{"compound": "orthorhombic YRhAuAg", "space_group": "Pmmm, orthorhombic", "system": "neutral Ag_Rh center, 32-atom cell", "method": "DFT-PBEsol", "mean density of states in a window of roughly ±0.4 eV centred on EF [states/eV per atom]": 0.419}
{"compound": "tetragonal TiRhCu2", "space_group": "I4/mmm, tetragonal", "system": "Hf_Ti center, 1 in 9", "method": "MGGAC", "mean density of states in a window of roughly ±0.4 eV centred on EF [states/eV per atom]": 0.386}
{"compound": "tetragonal BaMgIn3", "space_group": "I4mm, tetragonal", "system": "neutral V_In center (5-fold site), 25-atom cell", "method": "DFT-HSE06", "mean density of states in a window of roughly ±0.4 eV centred on EF [states/eV per atom]": 0.357}
{"compound": "hexagonal Zr4GaN3", "space_group": "P6_3/mmc, hexagonal", "system": "neutral V_Ga center, 48-atom cell", "method": "HISS", "mean density of states in a window of roughly ±0.4 eV centred on EF [states/eV per atom]": 0.261}
{"compound": "hexagonal TiIr3", "space_group": "P6_3/mmc, hexagonal", "system": "substitutional vanadium on the titanium site, 1 in 6", "method": "DFT-PBEsol", "mean density of states in a window of roughly ±0.4 eV centred on EF [states/eV per atom]": 0.814}
{"compound": "rhombohedral Nb7Ir6", "space_group": "R-3m, rhombohedral", "method": "DFT-PBEsol", "mean density of states in a window of roughly ±0.4 eV centred on EF [states/eV per atom]": 0.850}
{"compound": "cubic La6NiSn2", "space_group": "Fm-3m, cubic", "system": "Zn_Ni center, 1 in 4", "method": "DFT-r2SCAN", "mean density of states in a window of roughly ±0.4 eV centred on EF [states/eV per atom]": 1.002}
{"compound": "Ag2Cu", "space_group": "P4/mmm", "system": "neutral Cu vacancy, 24-atom cell", "method": "DFT-HSE06", "mean density of states in a window of roughly ±0.4 eV centred on EF [states/eV per atom]": 0.235}
{"compound": "orthorhombic RhNi3Si2", "space_group": "Pmc2_1, orthorhombic", "method": "r²SCAN+rVV10", "mean density of states in a window of roughly ±0.4 eV centred on EF [states/eV per atom]": 0.298}
{"compound": "tetragonal La2BiO2", "space_group": "I4/mmm, tetragonal", "system": "Mg_Bi center, 20% Mg", "method": "r²SCAN+SOC", "mean density of states in a window of roughly ±0.4 eV centred on EF [states/eV per atom]": 0.214}
{"compound": "CoTeS2", "space_group": "R-3m", "system": "neutral Co vacancy, 28-atom cell", "method": "DFT (LDA)", "mean density of states in a window of roughly ±0.4 eV centred on EF [states/eV per atom]": 0.590}
{"compound": "tetragonal YSi3", "space_group": "I4/mmm, tetragonal", "system": "Ti_Y center (site 2 of 2), 12.5% Ti", "method": "mBEEF", "mean density of states in a window of roughly ±0.4 eV centred on EF [states/eV per atom]": 0.383}
{"compound": "hexagonal Mg14CuBi", "space_group": "P-6m2, hexagonal", "system": "Al_Mg center (next to 12 Mg), 7.14% Al", "method": "DFT (LDA)", "mean density of states in a window of roughly ±0.4 eV centred on EF [states/eV per atom]": 0.405}
{"compound": "tetragonal Sr2RuGaN", "space_group": "P4/mmm, tetragonal", "system": "neutral N_Ga center, 30-atom cell", "method": "r²SCAN+SOC", "mean density of states in a window of roughly ±0.4 eV centred on EF [states/eV per atom]": 0.500}
{"compound": "trigonal HfPt3Se5Te3", "space_group": "P3m1, trigonal", "system": "As_Te center (site 2 of 3), 1 in 9", "method": "r²SCAN+rVV10", "mean density of states in a window of roughly ±0.4 eV centred on EF [states/eV per atom]": 0.232}
{"compound": "Sc8C3O", "space_group": "R-3m", "system": "Ti substituting for Sc (next to 3 C), 1 in 16", "method": "r²SCAN+SOC", "mean density of states in a window of roughly ±0.4 eV centred on EF [states/eV per atom]": 0.607}
{"compound": "Mg2Ir5ZnB2", "space_group": "P4/mbm", "system": "Cu substituting for Ir (14-fold site), 1 in 20", "method": "DFT-HSE06", "mean density of states in a window of roughly ±0.4 eV centred on EF [states/eV per atom]": 0.221}
{"compound": "Ba8Pd3Cu", "space_group": "R-3m", "system": "neutral Ba vacancy (next to 3 Pd), 24-atom cell", "method": "DFT-PBEsol", "mean density of states in a window of roughly ±0.4 eV centred on EF [states/eV per atom]": 0.690}
{"compound": "trigonal LaCuGa", "space_group": "P31m, trigonal", "system": "Pt_Cu center (next to 3 Ga and 6 La), 1 in 18", "method": "r²SCAN+SOC", "mean density of states in a window of roughly ±0.4 eV centred on EF [states/eV per atom]": 0.528}
{"compound": "monoclinic W5MoIr5Cu", "space_group": "Pm, monoclinic", "system": "substitutional vanadium on the tungsten site (site 5 of 5), 1 in 10", "method": "r²SCAN+SOC", "mean density of states in a window of roughly ±0.4 eV centred on EF [states/eV per atom]": 0.610}
{"compound": "Pd2Ag7", "space_group": "P-62m", "system": "neutral Pd-on-Ag antisite (13-fold site), 27-atom cell", "method": "mBEEF", "mean density of states in a window of roughly ±0.4 eV centred on EF [states/eV per atom]": 0.295}
{"compound": "TiCr2", "space_group": "Fd-3m", "system": "Co substituting for Ti, 1 in 8", "method": "DFT-r2SCAN", "mean density of states in a window of roughly ±0.4 eV centred on EF [states/eV per atom]": 0.703, "DOS spin polarization near EF [%]": 9.62, "net μ_spin per cell [Bohr magnetons]": 4.321, "maximum spin magnetic moment on a single atom [Bohr magnetons]": 2.012}
{"compound": "ReB2-type WB2", "space_group": "P6_3/mmc, hexagonal", "system": "C_B center, 1 in 16", "method": "DFT-PBEsol", "mean density of states in a window of roughly ±0.4 eV centred on EF [states/eV per atom]": 0.159}
{"compound": "D022 Al3V", "space_group": "I4/mmm", "system": "bismuth substituting for aluminum (site 1 of 2), sublattice concentration 1/27", "method": "DFT-PBEsol", "remark": "doubtful: the average over energy may be far from the value at the Fermi level itself, and can even change the other way", "mean density of states in a window of roughly ±0.4 eV centred on EF [states/eV per atom]": 0.459}